Simulation summary

| formula | symmetry | system | theory | remark | m_e* [m_0] |
|---|---|---|---|---|---|
| dicopper sulfide | Pn-3m, No. 224 | - | PBEsol | - | 0.21 |
| B2NP | Cm, No. 8 | +1.5% biaxial strain in (001), no Poisson relaxation | PBE | doubtful | 0.47 |
| ZrSi2O6 | C222, No. 21 | - | mBJ | - | 4.87 |
| ordered Hf0.5Ti0.5O2 | Pnc2, No. 30 | biaxially strained by +2.4% in the (001) plane | PBEsol | doubtful | 1.93 |
| LuGa2AlO6 | R3 | - | PBEsol | - | 0.31 |
| Pb2STe | Pmm2 | +3% biaxial strain in the (100) plane | PBE | - | 0.14 |
| HgZn5Se6 | Pm, No. 6 | biaxially strained by +2% in the (001) plane | PBEsol | - | 0.06 |
| Pb4SSeTe2 | P2/m, No. 10 | - | PBE | doubtful | 0.14 |